Simulation summary

According to PBEsol (partly with r²SCAN force constants) + T-matrix and Boltzmann transport, Se_O in indium gallium zinc oxide (ZnInGaO4) (R3m, No. 160) (ordered model, (1 Ga + 3 Zn)-coordinated O site, neutral, 1e20 defects/cm³) (remark: the same calculation in r2SCAN missed its lab check; the real, disordered material conducts heat much less well) has a ⟨τ_ph-def⁻¹⟩ at 0.5 THz (IFC perturbation only) of 0.0082 ns⁻¹ and a ⟨τ_ph-def⁻¹⟩ at 1.5 THz (IFC perturbation only) of 1.8 ns⁻¹. At the r²SCAN + T-matrix and Boltzmann transport level, Bi_Ga in monoclinic gallium oxide (octahedral Ga site, neutral, 1e20 defects/cm³) (remark: this method missed its lab check; the longest shear waves are probably too slow) shows a ⟨τ_ph-def⁻¹⟩ at 1 THz (IFC perturbation only) of 0.79 ns⁻¹.